Simulation summary

When Cu2In2SiS6 in Cc, No. 9 is calculated with r²SCAN, the elastic constant C11 is 93.1 GPa, the elastic constant C12 is 26.5 GPa, the elastic constant C13 is 30.1 GPa, the elastic constant C22 is 85.3 GPa, the elastic constant C23 is 26.3 GPa and the elastic constant C33 is 89.2 GPa. When Ag2HgSiSeS3 in Cm, No. 8 is calculated with r²SCAN, the elastic constant C46 is 0.3 GPa. We ran r²SCAN+rVV10 and r²SCAN on Ag2HgI4 in P-42m and found that its elastic constant C11 is 22.9 GPa, its elastic constant C12 is 16.2 GPa, its elastic constant C13 is 18.7 GPa, its elastic constant C33 is 24.4 GPa, its elastic constant C44 is 8.1 GPa and its elastic constant C66 is 6.4 GPa. When ordered Mg0.25Cd0.5Zn0.25Se in I-4, No. 82 is calculated with r²SCAN+rVV10 and r²SCAN, the elastic constant C16 is -0.1 GPa. We ran r²SCAN on FeAsP in Pmn21, No. 31 and found that its elastic constant C44 is 184 GPa, its elastic constant C55 is 99.3 GPa and its elastic constant C66 is 177 GPa. When Ba2MgAsP in Cmc21, No. 36 is calculated with r²SCAN+rVV10 and r²SCAN, the elastic constant C11 is 82.8 GPa, the elastic constant C12 is 23.0 GPa, the elastic constant C13 is 25.7 GPa, the elastic constant C22 is 62.7 GPa, the elastic constant C23 is 31.9 GPa and the elastic constant C33 is 57.1 GPa. When Ag2ScInS4 in I-4, No. 82 is calculated with r²SCAN, the elastic constant C11 is 67.7 GPa, the elastic constant C12 is 53.7 GPa, the elastic constant C13 is 55.1 GPa, the elastic constant C33 is 70.6 GPa, the elastic constant C44 is 15.4 GPa and the elastic constant C66 is 17.7 GPa. We ran r²SCAN+rVV10 and r²SCAN on CaGeTe2 in Pm, No. 6 and found that its elastic constant C44 is 10.7 GPa, its elastic constant C55 is 10.3 GPa, its elastic constant C66 is 35.2 GPa, its elastic constant C15 is 1.2 GPa, its elastic constant C25 is 1.0 GPa and its elastic constant C35 is -0.6 GPa. When melilite-type Na2LiBe2F7 is calculated with r²SCAN, the elastic constant C11 is 68.4 GPa, the elastic constant C12 is 38.5 GPa, the elastic constant C13 is 24.5 GPa, the elastic constant C33 is 71.4 GPa, the elastic constant C44 is 10.8 GPa and the elastic constant C66 is 27.1 GPa. When Au2O(SeO3)2 in Pba2 is calculated with r²SCAN+rVV10 and r²SCAN, the elastic constant C44 is 7.1 GPa, the elastic constant C55 is 6.1 GPa and the elastic constant C66 is 47.1 GPa. When ordered Ba0.5Sr0.5Y2O4 in Pmc21, No. 26 is calculated with r²SCAN, the elastic constant C44 is 61.7 GPa, the elastic constant C55 is 57.7 GPa and the elastic constant C66 is 65.9 GPa. When CuBe2GaSe4 in I-42m, No. 121 is calculated with r²SCAN, the elastic constant C11 is 113 GPa, the elastic constant C12 is 55.0 GPa, the elastic constant C13 is 57.1 GPa, the elastic constant C33 is 116 GPa, the elastic constant C44 is 55.1 GPa and the elastic constant C66 is 53.8 GPa. We ran r²SCAN on Ga4B6O15 in R3, No. 146 and found that its elastic constant C15 is 1.8 GPa. We ran r²SCAN+rVV10 and r²SCAN on ordered CdTe0.2S0.8 in I-4m2, No. 119 and found that its elastic constant C11 is 86.4 GPa, its elastic constant C12 is 38.6 GPa, its elastic constant C13 is 52.4 GPa, its elastic constant C33 is 65.0 GPa, its elastic constant C44 is 21.0 GPa and its elastic constant C66 is 9.4 GPa. When LiMoP2O7 in P21, No. 4 is calculated with r²SCAN+U and HSE06, the elastic constant C44 is 59.9 GPa, the elastic constant C55 is 36.5 GPa, the elastic constant C66 is 67.4 GPa, the elastic constant C15 is -24.8 GPa, the elastic constant C25 is -27.3 GPa and the elastic constant C35 is -21.8 GPa. When Ag2CdGeTe4 in I-4, No. 82 is calculated with r²SCAN+rVV10 and r²SCAN, the elastic constant C16 is -0.2 GPa. We ran r²SCAN on Cu2ZnIn2S5 in Cm, No. 8 and found that its elastic constant C44 is 37.4 GPa, its elastic constant C55 is 35.9 GPa, its elastic constant C66 is 17.8 GPa, its elastic constant C15 is -3.3 GPa, its elastic constant C25 is -6.4 GPa and its elastic constant C35 is 11.3 GPa. We ran r²SCAN on Zn3BeS4 in R3m and found that its elastic constant C11 is 140 GPa, its elastic constant C12 is 55.1 GPa, its elastic constant C13 is 46.8 GPa, its elastic constant C33 is 165 GPa, its elastic constant C44 is 35.1 GPa and its elastic constant C14 is 12.8 GPa. When K6CoSe4 in P63mc, No. 186 is calculated with r²SCAN+rVV10 and HSE06, the elastic constant C11 is 41.8 GPa, the elastic constant C12 is 16.8 GPa, the elastic constant C13 is 16.7 GPa, the elastic constant C33 is 28.5 GPa and the elastic constant C44 is 12.3 GPa. When BaCu2SnS4 in P3121, No. 152 is calculated with r²SCAN, the elastic constant C11 is 94.8 GPa, the elastic constant C12 is 38.8 GPa, the elastic constant C13 is 42.1 GPa, the elastic constant C33 is 96.9 GPa, the elastic constant C44 is 28.3 GPa and the elastic constant C14 is -0.7 GPa. When BiZn2ScO6 in R3, No. 146 is calculated with r²SCAN, the elastic constant C11 is 283 GPa, the elastic constant C12 is 139 GPa, the elastic constant C13 is 111 GPa, the elastic constant C33 is 233 GPa, the elastic constant C44 is 64.7 GPa and the elastic constant C14 is -1.0 GPa. When ZnTe in P63mc is calculated with r²SCAN+rVV10 and r²SCAN, the elastic constant C11 is 88.4 GPa, the elastic constant C12 is 38.9 GPa, the elastic constant C13 is 29.3 GPa, the elastic constant C33 is 99.7 GPa and the elastic constant C44 is 21.5 GPa. We ran r²SCAN on CuGaSnS4 in I-4, No. 82 and found that its elastic constant C11 is 64.1 GPa, its elastic constant C12 is 30.1 GPa, its elastic constant C13 is 36.9 GPa, its elastic constant C33 is 70.9 GPa, its elastic constant C44 is 36.7 GPa and its elastic constant C66 is 34.3 GPa. We ran r²SCAN+U and HSE06 on Sr2MnTiO5 in Ima2, No. 46 and found that its elastic constant C44 is 64.8 GPa, its elastic constant C55 is 63.1 GPa and its elastic constant C66 is 67.6 GPa.